Computed values

Crystal & Symmetry & System & Method & Remark & Result \\
\hline
Ru growth on Ru(0001) by thermal ALD, half-cycle A: Ru(CH$_2$CHCHCH$_2$)(CO)$_3$, half-cycle B: O$_2$ & - & doses: 10 Pa for 2 s then 100 Pa for 10 s, with 5 s purges & a mean-field microkinetic model on rev-vdW-DF2 (worse than guessing on published processes) & this model missed its lab check; the precursor already loosens a ligand as it lands; the model has no sink for the precursor's carbon, so any that stays limits growth; self-limited growth, with solid RuO2 favoured & net Ru deposition per ALD cycle at 100 °C 1.2 atoms/nm² \\
RhSi & P213 & free-standing 0.59 nm diameter [110] nanowire, 14 atoms per repeat, as Rh7Si7 & DFT-r2SCAN & - & DOS at E$_F$ 0.574 states/(eV atom) \\
low-density amorphous structure of InGaZnO$_4$ at 5.53 grams per cubic centimetre & - & O atom (neighbours Ga at 1.82 Å (which has 3 O), In at 2.18 Å (5 O), In at 2.18 Å (6 O); 3.13 Å from the defect) at an O vacancy (charge +1; the missing O was bonded to 3 In and 1 Ga; nearest metals In at 1.7 Å, Ga at 2.0 Å, In at 2.5 Å, In at 2.5 Å and Zn at 3.3 Å) & DFT-r2SCAN & a learned potential made the glass; this form is never the stable one in HSE06 & spin-up minus spin-down s-electron count in the atomic PAW sphere 0.004 electrons; p-projected spin density integrated over the atomic PAW sphere 0.056 electrons \\
clean AlAs(110) & - & band of the skeletal bend at C bonded to As and three C (mixed with the rock of CH3 bonded to C; the 3rd highest in wavenumber of 3 such; 2 modes per cell) at the reacting site after the step AsH2C(CH3)3(g) → AsHC(CH3)3* + H* (at two bonded surface atoms (bare Al and bare As)), 1.4 nm² surface cell & r2SCAN+rVV10 & the product may have lower forms & contribution of the assigned motion to the band 66 % \\
the aqueous cleavage of the Si-Si bond of SiH(OH)-SiH2 in the ring SiH(OH)(SiH2)4 (a cluster model of amorphous silicon) by HF & - & 3 further explicit waters, etchant at 1 mol/L, associative path & ωB97M-V/SMD//B3LYP-D4 & this method missed its lab check & electronic energy of the reactant complex relative to the isolated reactants -36.9 kJ mol⁻¹; electronic energy of TS1 (Si–F bond formation and 2 H transfers) relative to the separated reactants -4.0 kJ mol⁻¹; electronic energy of INT1 (adduct) relative to the isolated reactants -14.8 kJ mol⁻¹; electronic energy of the second transition state (Si–Si bond breaking) with respect to the isolated reactants 11.8 kJ mol⁻¹; electronic energy of the bond-cleaved second intermediate (new substituent at the center) measured from the reactants at infinite separation -4.3 kJ mol⁻¹; relative electronic energy of TS3 (H transfer, separated reactants set to zero) 0.6 kJ mol⁻¹ \\
diamond cubic Si & Fd-3m & Se on Si's site next to interstitial O, net spin 1 μB at charge +1 and 0 μB at charge 0 & DD-r2SCAN & from an extrapolated curve; such barriers missed their lab check, and real ones can be far lower & classical e⁻ capture barrier (CCD curve crossing, q$_{initial}$ = +1) 0.77 eV \\
amorphous In-Ga mixed oxide with a molar In-to-Ga ratio of 3:1 & - & O atom (bonded to 2 In and 1 Ga; 3.54 Å from the defect) at an O vacancy (charge 0; the missing O was bonded to 1 In and 2 Ga; nearest metals Ga at 2.0 Å, In at 2.0 Å, Ga at 2.7 Å, Ga at 3.2 Å and In at 3.5 Å) & DFT-r2SCAN & not checked against measurements; a learned potential made the glass; with the core hole its sign may differ & initial-state chemical shift of the O 1s binding energy from its mean in the defect-free film 0.36 eV; initial-state O 1s core-level binding energy shift relative to the same atom in the defect-free structure -0.14 eV \\
the reaction cyclo[CH(SiCl)CHCHCHCH]* → cyclo[CH(Si)CHCHCHCH]* + Cl* on Si-terminated C49-TiSi2(021) (axes a < c < b) & - & - & optB88-vdW//rev-vdW-DF2 & not checked against measurements & reaction energy E$_{rxn}$, non-interacting separate adsorbates -0.30 eV \\
Rh & Fm-3m & Li on Rh's site & LAK + defect scattering theory & - & residual resistivity per atomic percent in the dilute limit 3.12 μΩ cm per at.% \\
Mo3Al & Pm-3n & O trapped at a vacancy of Mo, O next to 1 Al and 3 Mo, including the vacancy's formation, O taken from O2 gas, removed Mo referred to the pure element & DFT-r2SCAN & not checked against measurements & solution energy without ZPE correction 1.12 eV; heat of solution with zero-point correction 1.14 eV \\
PF3 adsorbed on Si-terminated NiSi2(111) & - & - & RPBE//rev-vdW-DF2 & the same calculation in rev-vdW-DF2 missed its lab check & surface binding energy of the adsorbate, E$_b$ (negative if bound) 0.14 eV; E$_{form}$ (ref. HF(g), PH$_3$(g), H$_2$(g)) -0.87 eV \\
a free-standing (001) film of 8 cation layers cut from monoclinic (P21/c) HfO2 & - & with 2 × (O replaced by 2 F) on each face per 26 Å² cell & LDA on r2SCAN+rVV10 geometries & not checked against measurements & surface energy (mean of both faces, relative to the crystal and free HF and H2O at 0 K) -1.02 J/m²; energy above the monoclinic bulk (space group P21/c), with HF and H$_2$O referenced to the free molecules at 0 K -209.2 meV per cation; reaction energy relative to the bare film per O replaced by 2 F, consuming HF and releasing H$_2$O (negative if favorable) -2.470 eV; size of the vacuum-level shift from one face to the other 0.00 eV \\
zinc blende AlN with Er on 8.33% of the cation sites & - & stress-free, one quasi-random Al44Er4N48 cell & DFT-PBEsol & not checked against measurements & relative energy with respect to the wurtzite phase 55.4 meV per formula unit \\
a-SiO$_2$ with 2.1 OSiMe3/nm² and 2.1 OH/nm² & - & etch step (*O)3Si(OH) + HCl(g) → (*O)2SiCl(OH) + *OH (HCl breaking the Si-O back bond), initial d(Si-O) = 1.61, 1.61, 1.62, 1.65 Å at the reacting Si, 1.65 Å bond broken, cell area 1.45 nm² & r2SCAN+rVV10 & one patch of a glass that a learned potential made; one site of one small amorphous model; the reference surface relaxed to a lower form & HOMO level of the slab before the etch step (E$_{vac}$ = 0) -6.97 eV; pre-reaction lowest unoccupied energy level of the slab with respect to vacuum -1.28 eV; change in outward dipole moment per cell from the initial surface to the transition state -0.03 e Å \\
amorphous In-Zn mixed oxide with a molar In-to-Zn ratio of 1:5 & - & Zn atom (bonded to 5 O; 2.63 Å from the defect) at interstitial H (charge -1; as H on metal; nearest metals Zn at 1.6 Å, Zn at 1.7 Å, Zn at 2.4 Å, Zn at 2.6 Å and Zn at 3.1 Å) & DFT-r2SCAN & not checked against measurements; a learned potential made the glass; usually not the lowest form at this charge; without the cell's charged background, about 0.2 eV higher per unit of positive charge; with the core hole its sign may differ & initial-state chemical shift of the Zn 1s binding energy from its mean in the defect-free film 0.18 eV; initial-state Zn 1s core-level binding energy shift relative to the same atom in the defect-free structure 0.12 eV \\
a-Si$_3$N$_4$ surface bearing 4.3 NH$_2$ groups and 4.3 NH groups per nm² & - & TiCl4 adsorbed on a full inhibitor layer of acetylacetone (enol) (bound by Hacac + NH2* → C5H7O2* + NH3; 3.4 per nm²), surface cell area 1.16 nm² & r2SCAN+rVV10 & not checked against measurements; one patch of a glass that a learned potential made; the slab has a lower form & molecular adsorption energy, E(surface + molecule) − E(surface) − E(molecule) -1.08 eV \\
bare Si0.5Ge0.5(100), with buckled dimers (p(2×2)) & - & surface Si atom (bonded to 2 Si, and to O of the adsorbate; 0.6 Å below the adsorbate-free surface's top heavy atom) beside reacted MoO2Cl2 (split into ClMoO2 (on Ge and Si) and Cl (on Si)), coverage 0.82 per nm² & r2SCAN on r2SCAN+rVV10 geometries & one random arrangement of the alloy; other products may be lower & Q$_{Bader}$ of Si (ground state) 0.50 e; Bader charge on core-ionised Si, counting the hole's positive charge -0.05 e \\
amorphous In-Ga mixed oxide with a molar In-to-Ga ratio of 1:5 & - & O atom (neighbours Ga at 1.93 Å (which has 4 O), Ga at 2.17 Å (6 O), In at 2.19 Å (6 O), In at 2.36 Å (6 O); 2.62 Å from the defect) at an O vacancy holding two H (charge +1; as H2; the missing O was bonded to 3 Ga; nearest metals Ga at 2.2 Å, Ga at 2.2 Å, Ga at 2.5 Å, In at 3.5 Å and Ga at 3.7 Å) & LAK on r2SCAN geometries & not checked against measurements; a learned potential made the glass; it may ionize in a larger cell; this form is never the stable one in HSE06 & one-third of the trace of the ¹⁷O hyperfine tensor -46.9 MHz; principal ¹⁷O hyperfine coupling constant of smallest magnitude -38.8 MHz; ¹⁷O hyperfine principal value (intermediate in magnitude) -38.8 MHz; oxygen-17 principal hyperfine parameter A of largest magnitude -63.1 MHz \\
C & Fd$\bar{3}$m & PKA on the C sublattice, PKA bonded to 4 C, 184-atom supercell, T = 0 K, recoil about 3° off [$\bar{1}$$\bar{1}$$\bar{1}$] and 69° from the direction to a bonded neighbor, impact parameter 0.2 Å with the C atom 4.6 Å ahead, single trajectory at a PKA energy of 32.6 eV & PBEsol on r2SCAN geometries & not checked against measurements; run without spin, though a magnetic state lies lower & excess energy of the relaxed damaged cell over the undamaged cell 17.49 eV \\
hydroxylated (0001) surface of wurtzite-type ZnO, bearing 5.6 bridging OH groups per square nanometre & - & reaction O-H* + SiH2Cl2 → O-SiH2Cl* + HCl (first ligand exchange), 1.08 nm² supercell & HSE06-D3(BJ)//r2SCAN+rVV10 & r2SCAN+rVV10 missed its lab check on barriers; other bonds change too; the polar slab has an unscreened field; the products lie above the transition state; the saddle covers only part of the step & overall energy barrier including desorption (largest rise from any state to a later one) 1.73 eV \\
W$_2$N & I4$_1$/amd & random substitution of tungsten by aluminum, c = 3.1/100 per lattice site, or 5% relative to W sites only & LDA on PBEsol geometries & - & DOS at E$_F$ 0.50 states/(eV atom) \\
gas-phase ion-pair formation e⁻ + V(O)Me → VMe⁺ + O⁻ + e⁻ & - & - & ωB97M-V//ωB97X-D3(BJ) & not checked against measurements; unsure, as CCSD(T) disagrees; a structure keeps a stray imaginary mode & E$_{th}$ (thermochemical, 0 K) 11.44 eV \\
isolated Co⁰–Ge⁰ atom pair & - & state: lowest found, energy reference: free atoms & scalar-relativistic r2SCAN & not checked against measurements; r2SCAN's free Co atom has a configuration that isn't the lowest in CCSD(T) & E$_{int}$ at R = 1.5 Å 6.074 eV; E$_{int}$ at R = 1.6 Å 2.368 eV; E$_{int}$ at R = 1.8 Å -1.343 eV; E$_{int}$ at R = 2 Å -2.607 eV \\
gaseous Te(iPr)Cl & - & name: chloro(isopropyl)tellurium & ωB97M-V without VV10//ωB97X-D3(BJ) & - & dipole moment 2.80 D \\
tetragonal (P42/nmc) ZrO2 with Ge on 6.25% of the cation sites & - & clamped to the polar phase's (111) plane at +3% biaxial strain, in its own lowest orientation, one quasi-random Zr30Ge2O64 cell & DFT (LDA) & the same calculation in r2SCAN+rVV10 missed its lab check; the tetragonal cell is distorted, and is tetragonal only on average & energy difference ΔE w.r.t. the monoclinic (m) film -4.3 meV per formula unit \\
Sc$_2$Pd & Fd$\bar{3}$m & crystal structure from r2SCAN & r2SCAN + Boltzmann transport with a constant mean free path & not checked against measurements; it has a gap, or nearly one, in some functional, so may be no metal & Δρ$_⊥$/ρ$_0$ (orbital, averaged over three axes, Bλ = 100 T·nm) 2.0 %; Δρ$_⊥$/ρ$_0$ (orbital, averaged over three axes, Bλ = 1000 T·nm) 56 %; three-axis-averaged longitudinal orbital magnetoresistance at Bλ = 100 T·nm 1.2 %; three-axis-averaged longitudinal orbital magnetoresistance at Bλ = 1000 T·nm 24 % \\
the reaction MoO2(acac)2(g) + 1/6 O3(g) → Mo(s) + 7/2 CH3CHO(g) + 3 CO(g) & - & acac: acetylacetonate & rev-vdW-DF2 & this method missed its lab check, putting depositions too far uphill & ΔE$_{rxn}$ (electronic) 5.47 eV; reaction free energy at 200 °C with each gas at 1 bar 0.76 eV; reaction free energy at 300 °C with each gas at 1 bar -0.13 eV; reaction free energy at 400 °C with each gas at 1 bar -1.00 eV \\
gaseous Hf(iPr)Cl3⁻ & - & doublet, anion of: trichloro(isopropyl)hafnium & ωB97X-D3(BJ) & - & ZPE 2.579 eV \\
bond-breaking step that turns adsorbed AlHI into adsorbed AlH plus iodine adatom on Al/Sc-terminated Al$_3$Sc(111) & - & - & rev-vdW-DF2 & this method puts whole depositions too far uphill & reaction energy E$_{rxn}$, non-interacting separate adsorbates -0.14 eV \\
amorphous In-Zn oxide (In:Zn = 5:1) & - & O atom (bonded to 3 In and 1 Zn at 2.10 to 2.46 Å), defect-free, quenched sample 2 & DFT-r2SCAN & such values missed their lab check; a learned potential made the glass & C_Q(¹⁷O) 2.42 MHz; asymmetry parameter of the nuclear quadrupole interaction 0.36 \\
Li$_2$RhAl & F$\bar{4}$3m & (110) surface orientation, in-plane transport direction orthogonal to [1$\bar{1}$0], no grain boundaries, purely diffuse surface scattering & r2SCAN + a Boltzmann size-effect model & not checked against measurements; its bulk resistivity comes from a calculation that missed its lab check & thin-film resistivity at 295 K and 5 nm thickness 16.2 uOhm cm; thin-film resistivity at 295 K and 10 nm thickness 12.1 uOhm cm; thin-film resistivity at 295 K and 20 nm thickness 9.78 uOhm cm \\
cubic Ti$_2$C & - & crystal structure from r2SCAN & LAK & - & ρλ at constant λ 25.6 ×10⁻¹⁶ Ω m² \\